Simulation summary

Compound  Symmetry  System  Theory  Result
orthorhombic AlTi₄Ge₂AsO₁₆  Cmmm  (100)-oriented surface  r²SCAN+rVV10  semilocal electron affinity χ = E_vac − EC 6.02 eV; semilocal IP 7.73 eV
AcBi12Sc11O36  P1  -  r²SCAN  E 141 GPa
orthorhombic Sc₄GaS₂  Cmcm  V_S⁰ defect  r²SCAN  ΔM_tot per vacancy 0.00 Bohr magnetons
tetragonal Hf₂Sb  I4/mmm  (001)-oriented surface  PBEsol  surface energy 1.36 J m⁻²
monoclinic Na₂MgSnS₄  P2/m  -  r²SCAN+rVV10  rigidity modulus 36 GPa; E 89 GPa
Rb2Ga2Se3  C2/m  -  r²SCAN+rVV10  density 4.41 g/cm^3; energy relative to competing phases 11 meV/atom; E_coh 3.33 eV atom⁻¹
rhombohedral Li₆MgHf₂Zr₂N₈  R3̄m  -  r²SCAN  calculated energy band gap 1.99 eV
tetragonal CsTa₁₃GaBi₄  P4mm  -  r²SCAN  formation enthalpy -0.03 eV atom⁻¹
monoclinic AlPaBr₈  Pm  -  HSE06  calculated smallest direct gap 3.21 eV
In2Ge2O7  Fd-3m  (211) surface  r²SCAN+rVV10  surface energy 1.98 J m⁻²
orthorhombic ordered Ta₁.₅Nb₀.₅Si  Fmm2  (131)-oriented surface  r²SCAN  surface energy 2.69 J m⁻²
orthorhombic Li₇BiS₂  Pnma  V_S⁰ defect, S-rich limit  r²SCAN+rVV10  E_form 5.02 eV
rhombohedral NiTh(BO₃)₂  R3̄  -  r²SCAN+U  formation enthalpy -2.84 eV atom⁻¹
monoclinic Cu₃Ga₂IrO₆  C2/m  -  r²SCAN  rigidity modulus 59 GPa; E 158 GPa
Zr3TaN4  R-3m  -  r²SCAN  rigidity modulus 161 GPa; E 406 GPa
Cd6ZnSb2Te4  C2/c  (016) surface  r²SCAN+rVV10  surface energy 0.39 J m⁻²
rhombohedral ErAl₃Ge₃  R3̄  (0001)-oriented surface  r²SCAN  work function φ 2.25 eV
tetragonal LiBa₂Th₂ONF₈  I4̄m2  -  r²SCAN+rVV10  density 7.25 g/cm^3; energy relative to competing phases -23 meV/atom; E_coh 6.20 eV atom⁻¹
HgOS  R3  -  r²SCAN+rVV10  formation enthalpy -0.70 eV atom⁻¹
BaAgTeF  R-3m  -  r²SCAN+rVV10  density 6.12 g/cm^3; energy relative to competing phases 124 meV/atom; E_coh 4.28 eV atom⁻¹
orthorhombic FeNi₈Ga₃  Immm  -  r²SCAN  calculated energy band gap 0.00 eV
triclinic LaY₆MoSi₈O₂₈  P1  (101)-oriented surface  r²SCAN  surface energy 1.11 J m⁻²
monoclinic HgAl₂S₄  Pc  -  an optimally tuned hybrid (PBE-based, with a spin-orbit correction)  calculated smallest vertical gap minus fundamental gap at the optimally tuned hybrid level 0.00 eV
monoclinic Cs₂BiInS₄  P2/c  -  r²SCAN+rVV10  total magnetic moment per atom 0.00 μB per atom